DFT results

AgLa2OP2 (space group C2/m)
functional: r²SCAN
lattice parameter a: 15.31 Å
lattice constant b: 4.341 Å
lattice parameter c: 10.15 Å

BrClO4U2, isolated sheet
functional: HSE06
calculated bandgap energy: 2.43 eV

Co4N (space group Pm-3m), Se substituting for N, 1 in 8
functional: PBEsol+DMFT
long-time d-shell moment in the paramagnet (maximum over sites): 1.721 Bohr magnetons
maximum instantaneous local moment of a d shell: 1.919 Bohr magnetons

intermetallic Sr3Al2Sn2 (space group Immm), (100) facet, 11.1 Å film
functional: HSE12s
calculated bandgap energy: 0.00 eV